DFT results

- Fe2Si5 (#123): PBEsol density of states within about 0.4 eV of the Fermi level 0.398 states/eV per atom